AlN, Li-Y pair (Li_Al–Y_Al), charge -1, spin 1/2, about Cs symmetry, nucleus: N with 3 Al at 1.82 to 1.84 Å and 1 Li at 1.95 Å, 3.08 Å from the atom with the most spin, mean of 2 alike
functional: HSE06 hybrid DFT
a_iso(¹⁴N): 5.53 MHz
nitrogen-14 anisotropic hyperfine parameter (A∥ − a)/2: 3.27 MHz
spin density integrated over the atom's Voronoi cell: 0.061 electrons
l = 0 projected spin population in the atom's PAW sphere: 0.003 electrons
integrated p spin density inside the atomic PAW sphere: 0.044 electrons